DFT results

* fourth transition state in the aqueous cleavage of the Si-O bond of Si(NH2)3-OSiH3 (a cluster model of silicon oxynitride) by acid hydrolysis with H3O⁺, 3 further explicit waters, etchant at 1 mol/L, associative path; at this point: 2 H transfers: B3LYP-D4/C-PCM silicon–oxygen separation along the bond to the leaving group 1.922 Å, absolute value of the imaginary frequency 790 1/cm
* second transition state in the aqueous cleavage of the Si-O bond of Si(OSiH3)(OH)F-OSiH3 (a cluster model of SiO2) by acid hydrolysis with H3O⁺, 3 further explicit waters, etchant at 1 mol/L, associative path; at this point: 2 H transfers: B3LYP-D4/C-PCM silicon–oxygen separation along the bond to the leaving group 1.762 Å, absolute value of the imaginary frequency 97 1/cm
* the first transition state in the aqueous cleavage of the Si-O bond of Si(OH)3-OGe(OH)3 (a cluster model of SiGe's oxide) by acid hydrolysis with H3O⁺, 3 further explicit waters, etchant at 1 mol/L, associative path; at this point: Si-O forms and H transfer: B3LYP-D4/C-PCM silicon–oxygen separation along the bond to the leaving group 1.793 Å, absolute value of the imaginary frequency 386 1/cm, silicon–oxygen separation along the forming bond 2.016 Å, angle θ between the incipient bond and the bond to the leaving group (LG) 178 °
* the first intermediate in the aqueous cleavage of the Si-O bond of Si(NH2)3-OSiH3 (a cluster model of silicon oxynitride) by water (helped by H3PO4), 3 further explicit waters, etchant at 1 mol/L, associative path; at this point: adduct: B3LYP-D4/C-PCM silicon–oxygen separation along the bond to the leaving group 1.684 Å